Simulation summary

formula, space group, functional, bulk elastic modulus [GPa]
rhombohedral AsGa5N2Sb2, "R3m, rhombohedral", PET-OMat-S (machine-learned potential), 58
tetragonal CaPt2ScZn, "I-4m2, tetragonal", PBEsol, 100
monoclinic AsGa2InP2, "Cm, monoclinic", PBEsol, 73
rhombohedral BFTe, "R3m, rhombohedral", LDA, 35
rhombohedral caesium dichlorobromide, "R-3m, rhombohedral", PET-MAD-S 1.6 (machine-learned potential), 12
tetragonal Rh3RuSn8, "P422, tetragonal", PBEsol, 129
hexagonal Au2GaTi, "P6_3/mmc, hexagonal", SevenNet-l3i5 (machine-learned potential), 128
rhombohedral BaHP, "R3m, rhombohedral", PET-MAD-S 1.6 (machine-learned potential), 36
hexagonal Al2CuRh, "P6_3mc, hexagonal", PBEsol, 149
MgAg2GeS4, I-4, PET-OMAD-S (machine-learned potential), 62
rhombohedral BCdCl2O3RbZn, "R3, rhombohedral", PBEsol, 28
tetragonal Cu2HfS4Zn, "I-42m, tetragonal", SevenNet-0 (machine-learned potential), 69
triclinic AgF3Sn, "P1, triclinic", PBEsol, 34
tetragonal MgN2Sc4Ti2Zn, "I4/mmm, tetragonal", PET-OMat-S (machine-learned potential), 107
ScLa2Zn3, P4/mmm, PBEsol, 60
HfLi2, P6/mmm, PBEsol, 40
Ca4ZnSe5, R-3m, MACE-MPA-0 (machine-learned potential), 50
SnPbSi, Imm2, LDA, 51
orthorhombic Cu2Si, "Immm, orthorhombic", PBEsol, 154
cubic PPdZn, "F-43m, cubic", MACE-MPA-0 (machine-learned potential), 100
tetragonal RhSc2Zn, "P4/mmm, tetragonal", PET-MAD-S 1.6 (machine-learned potential), 98
Hg6S3Se2Te, P-4m2, PBEsol, 53
TiPTe, Immm, HSE06, 113
TiNiZnIn, F-43m, MACE-MPA-0 (machine-learned potential), 120